Relaxed structures from a DFT study of the aqueous cleavage of the Zn-O bond of Zn(OH)(H2O)2-OZn(OH)(H2O)2 (a cluster model of an oxide of In, Ga, Zn or Sn, such as IGZO or ITO) by oxalic acid; 3 further explicit waters

They can include metastable forms and fragments. Learned potentials proposed many of the starting structures.

An intermediate (2 C, 18 H, 14 O and 2 Zn atoms, singlet), relaxed in B3LYP-D4 in a continuum of water:
36
pbc="F F F"
O -0.556 2.444 0.08
Zn 1.163 1.172 -0.247
O 1.3 1.998 -2.256
O 2.025 -2.489 0.673
O -0.062 -0.342 -0.891
Zn -1.142 -1.283 0.494
O 0.059 -1.449 2.054
O -1.164 1.018 -2.89
O -0.471 -3.225 -0.405
O -3.052 -1.954 0.409
C -3.973 -1.091 0.614
O -5.188 -1.326 0.617
C -3.481 0.38 0.876
O -2.213 0.517 0.925
O -4.318 1.281 1.011
O 1.163 0.849 1.854
O 2.839 -0.156 -0.454
O 2.567 2.778 0.18
H -0.893 2.82 -0.748
H 2.019 1.608 -2.777
H 0.462 1.721 -2.705
H 2.663 -3.039 1.149
H 1.362 -2.16 1.355
H -0.336 -1.779 2.872
H -0.882 0.412 -2.146
H -1.273 0.445 -3.663
H -0.874 -4 0.016
H 0.477 -3.254 -0.153
H 0.483 -0.99 -1.36
H -1.276 1.84 0.408
H 0.636 1.52 2.313
H 0.714 -0.046 2.058
H 3.633 0.165 0
H 2.624 -1.034 -0.035
H 2.401 3.583 -0.335
H 2.562 3.061 1.109

An intermediate (2 C, 18 H, 14 O and 2 Zn atoms, singlet), relaxed in B3LYP-D4 in a continuum of water:
36
pbc="F F F"
O -0.637 0.757 -2.121
Zn 0.871 1.083 -0.807
O -0.44 1.985 0.67
O 2.44 1.544 0.671
O 1.016 -0.866 -0.234
Zn -0.57 -1.938 0.199
O -0.915 -3.985 -0.114
O 1.211 3.193 -1.454
O -1.247 -1.702 -1.801
O 1.765 0.068 2.859
C 0.597 -0.389 2.897
O -0.468 0.282 2.761
C 0.436 -1.911 3.105
O 0.762 -2.391 4.206
O -0.023 -2.579 2.12
O -2.725 1.173 -0.653
O -2.184 -0.907 1
O 2.49 0.777 -2.317
H -0.49 1.123 -3.003
H -0.418 1.451 1.505
H -1.361 1.898 0.342
H 2.202 1.099 1.524
H 2.465 2.492 0.872
H -0.436 -4.573 0.492
H 0.527 3.772 -1.081
H 1.139 3.308 -2.415
H -1.024 -0.728 -2.04
H -2.205 -1.795 -1.907
H 1.718 -0.987 0.419
H -0.734 -4.314 -1.009
H -3.528 1.523 -1.066
H -2.021 1.072 -1.373
H -2.5 -0.185 0.397
H -1.763 -0.445 1.766
H 3.303 1.257 -2.093
H 2.748 -0.159 -2.316

An intermediate (2 C, 18 H, 14 O and 2 Zn atoms, singlet), relaxed in B3LYP-D4 in a continuum of water:
36
pbc="F F F"
O -1.795 1.216 -2.094
Zn 1.28 0.948 -0.224
O -0.523 2.079 0.209
O 1.819 1.506 1.838
O 0.894 -0.924 0.479
Zn -0.772 -1.866 0.039
O -1.105 -3.917 -0.266
O 3.425 0.386 -0.503
O 2.129 2.95 -0.733
O -0.083 0.33 3.394
C -1.12 -0.065 2.809
O -1.86 0.634 2.055
C -1.526 -1.542 3.003
O -1.436 -2.3 1.981
O -1.909 -1.904 4.13
O -2.443 -0.675 -0.267
O -0.211 -1.838 -2.011
O 0.699 0.543 -2.125
H -2.207 1.528 -2.912
H -1.013 1.648 0.954
H -1.122 2.001 -0.563
H 1.109 1.181 2.449
H 1.834 2.469 1.948
H -1.098 -4.454 0.543
H 3.803 0.686 -1.345
H 3.503 -0.581 -0.525
H 1.418 3.562 -0.981
H 2.724 2.935 -1.5
H 1.106 -0.996 1.418
H -0.504 -4.359 -0.888
H -2.463 -0.144 0.567
H -2.305 -0.016 -0.996
H -0.826 1 -2.293
H -0.956 -1.911 -2.626
H 1.338 0.796 -2.806
H 0.194 -0.905 -2.159

The products' complex (2 C, 18 H, 14 O and 2 Zn atoms, singlet), relaxed in B3LYP-D4 in a continuum of water:
36
pbc="F F F"
O -0.203 2.43 -0.672
Zn 1.499 1.121 -0.632
O 2.704 2.715 -1.229
O 1.357 1.076 1.409
O 0.685 -0.052 -1.98
Zn -1.437 -1.212 0.979
O 0.3 -1.172 1.879
O -1.205 -1.458 -1.033
O -1.756 -3.392 1.103
O -3.23 -1.073 1.929
C -3.762 0.089 1.975
O -4.834 0.366 2.527
C -2.955 1.23 1.257
O -1.857 0.853 0.722
O -3.409 2.381 1.248
O 3.259 -0.106 -0.501
O 2.15 -2.356 0.402
O -0.779 1.729 -3.304
H -0.524 2.402 -1.602
H 3.418 2.497 -1.851
H 2.224 3.459 -1.629
H 0.761 1.767 1.739
H 0.254 -1.442 2.807
H 0.923 0.175 1.686
H -1.044 -2.381 -1.281
H -0.42 -0.909 -1.431
H -2.185 -3.663 1.931
H -0.93 -3.902 1.068
H 2.702 -2.922 0.961
H -0.891 1.938 -0.146
H 3.899 0.22 0.15
H 2.943 -0.989 -0.149
H 1.448 -1.976 1.012
H 1.34 -0.624 -2.406
H -0.191 0.995 -2.963
H -0.253 2.188 -3.976

The products' complex (2 C, 18 H, 14 O and 2 Zn atoms, singlet), relaxed in B3LYP-D4 in a continuum of water:
36
pbc="F F F"
O 0.316 2.394 -0.301
Zn 1.701 0.843 -0.714
O 3.358 1.96 0.152
O 1.373 0.08 1.225
O 0.362 -0.218 -1.902
Zn -2.025 -0.749 0.569
O -0.399 -1.765 1.048
O -2.113 -0.11 -1.284
O -3.231 -2.621 0.22
O -3.421 -0.39 2.026
C -3.363 0.729 2.639
O -4.123 1.091 3.548
C -2.223 1.703 2.168
O -1.455 1.225 1.269
O -2.141 2.83 2.674
O 3.084 -0.798 -1.023
O 1.144 -2.682 -0.859
O 2.329 1.888 -2.504
H -0.149 2.711 -1.091
H 3.322 2.916 -0.016
H 3.396 1.874 1.118
H 0.971 0.76 1.788
H 0.682 -0.678 1.21
H -0.512 -2.293 1.85
H -2.57 -0.752 -1.846
H 3.289 2.014 -2.582
H -2.916 -3.129 -0.545
H -4.164 -2.433 0.027
H 0.553 -1.174 -1.802
H -0.393 2.043 0.313
H 2.554 -1.628 -0.921
H 3.762 -0.831 -0.331
H 1.055 -3.628 -1.044
H 0.523 -2.462 -0.095
H -0.642 -0.135 -1.674
H 2.068 1.414 -3.311

The reactants' complex (2 C, 18 H, 14 O and 2 Zn atoms, singlet), relaxed in B3LYP-D4 in a continuum of water:
36
pbc="F F F"
O -0.038 1.965 -1.729
Zn 1.218 1.188 -0.383
O 0.141 2.051 1.239
O -1.567 -2.862 -2.594
O 0.946 -0.747 -0.775
Zn -0.851 -1.421 -1.24
O -0.754 -3.066 0.107
O -0.965 -0.104 -2.88
O -2.248 -0.497 -0.055
O 1.864 0.213 3.527
C 0.822 -0.414 3.877
O 0.445 -0.622 5.052
C -0.067 -0.975 2.751
O 0.107 -2.174 2.422
O -0.916 -0.181 2.244
O -2.504 2.072 -0.828
O 2.874 2.132 -1.367
O 2.705 0.797 1.109
H 0.334 2.687 -2.255
H 0.733 2.45 1.895
H -0.3 1.296 1.716
H -1.352 -2.694 -3.526
H -1.299 -3.779 -2.418
H -1.602 -3.522 0.224
H -1.87 0.077 -3.177
H -0.593 0.788 -2.526
H -2.404 0.45 -0.326
H -1.817 -0.443 0.843
H 1.344 -1.28 -0.073
H -0.489 -2.737 1.02
H -2.562 2.652 -0.054
H -1.555 2.154 -1.154
H 3.748 1.75 -1.187
H 2.797 2.172 -2.334
H 2.343 0.521 2.006
H 3.33 0.104 0.849

The reactants' complex (2 C, 18 H, 14 O and 2 Zn atoms, singlet), relaxed in B3LYP-D4 in a continuum of water:
36
pbc="F F F"
O -3.183 0.117 0.122
Zn 0.543 1.576 -0.537
O -0.79 1.197 1.093
O 0.123 3.685 -0.14
O 0.938 -0.361 -0.964
Zn -0.542 -1.634 -0.987
O -1.566 -2.004 0.785
O 0.357 -3.452 -0.933
O 2.138 1.695 0.891
O 0.295 -0.983 2.393
C 1.449 -1.453 2.162
O 2.444 -0.793 1.768
C 1.65 -2.964 2.394
O 1.372 -3.75 1.439
O 2.081 -3.304 3.518
O 1.971 2.349 -2.013
O -1.932 -0.799 -2.047
O -0.944 1.613 -2.065
H -2.953 -0.177 -0.802
H -0.393 0.451 1.61
H -1.676 0.885 0.801
H -0.744 3.826 0.274
H 0.123 4.246 -0.932
H -2.311 -1.362 0.8
H 1.073 -3.559 -1.579
H 0.786 -3.534 -0.015
H 2.25 0.791 1.311
H 1.939 2.303 1.619
H 1.665 -0.683 -0.411
H -0.964 -1.733 1.527
H 1.561 2.874 -2.719
H 2.647 2.928 -1.626
H -4.124 0.345 0.129
H -2.24 -1.269 -2.834
H -1.378 0.703 -2.163
H -1.666 2.23 -1.873

An intermediate (2 C, 18 H, 14 O and 2 Zn atoms, singlet), relaxed in B3LYP-D4 in a continuum of water:
36
pbc="F F F"
O -0.497 -0.724 -2.819
Zn -0.806 -1.662 -0.998
O 0.909 -2.337 -0.417
O -2.56 -2.395 -0.845
O -0.722 0.123 0.129
Zn 1.273 1.349 -0.225
O 1.791 0.915 1.746
O 2.351 -0.286 -0.927
O 3.04 2.554 -0.607
O 0.394 1.672 -2.092
C -0.359 2.709 -2.148
O -1.022 3.061 -3.128
C -0.421 3.561 -0.825
O 0.219 3.08 0.169
O -1.076 4.612 -0.826
O -1.369 -0.734 2.529
O -3.31 -2.348 1.672
O 1.243 -1.65 2.166
H -0.172 0.209 -2.672
H 1.144 -3.209 -0.764
H 1.268 1.409 2.396
H -2.611 -3.284 -1.226
H -3.244 -3.246 2.029
H 1.629 -0.058 1.945
H 3.21 -0.364 -0.485
H 1.865 -1.168 -0.754
H 3 3.426 -0.182
H 3.878 2.164 -0.309
H -1.423 0.733 -0.155
H -1.292 -0.649 -3.371
H -1.685 -0.125 3.213
H -2.132 -1.341 2.306
H 0.322 -1.478 2.453
H -3.039 -2.425 0.701
H -0.94 -0.1 1.087
H 1.142 -1.993 1.236

An intermediate (2 C, 18 H, 14 O and 2 Zn atoms, singlet), relaxed in B3LYP-D4 in a continuum of water:
36
pbc="F F F"
O -0.647 -0.774 -2.137
Zn -0.77 -1.964 -0.425
O 1.039 -2.31 0.209
O -2.583 -2.051 0.24
O -0.513 -0.007 0.906
Zn 1.054 1.403 0.326
O 2.173 -0.129 -0.567
O 1.92 1.101 2.237
O 2.696 2.737 -0.207
O -0.105 1.71 -1.399
C -1.036 2.579 -1.254
O -1.943 2.799 -2.065
C -0.981 3.399 0.087
O -0.084 3.039 0.916
O -1.795 4.32 0.251
O -0.888 -3.788 -1.66
O -3.11 0.485 0.613
O 1.266 -1.442 2.685
H -0.48 0.191 -1.946
H 1.4 -3.154 -0.095
H 3.1 -0.112 -0.286
H -3.135 -2.621 -0.314
H -3.288 0.934 -0.227
H 1.81 -1.041 -0.287
H 1.793 0.143 2.488
H 2.877 1.253 2.235
H 3.04 2.583 -1.102
H 2.423 3.668 -0.199
H -1.438 0.364 0.867
H -1.447 -0.804 -2.683
H -1.698 -3.85 -2.192
H -0.161 -3.879 -2.298
H 1.242 -1.896 1.789
H -3.066 -0.5 0.394
H -0.389 -0.345 1.809
H 1.723 -2.041 3.293
